Computed values

rhombohedral Sb2S3 (antimony trisulfide) in R-3m by PET-OMat-S+D3(BJ) (machine-learned potential) → lowest optical phonon frequency at Γ (imaginary shown as negative) 52.72 cm^-1
rhombohedral Ag6SiMoO8 in R3 by PET-OMat-S (machine-learned potential) → lowest optical phonon frequency at Γ (imaginary shown as negative) 43.90 cm^-1
rhombohedral Al2AsSb in R3m, (10-10) biaxial strain, ε = +0.8% by revPBE+D3(BJ) → lowest optical phonon frequency at Γ (imaginary shown as negative) 58.14 cm^-1
cubic CTiO4 in F-43m by MACE-MPA-0 (machine-learned potential) → lowest optical phonon frequency at Γ (imaginary shown as negative) -107.5 cm^-1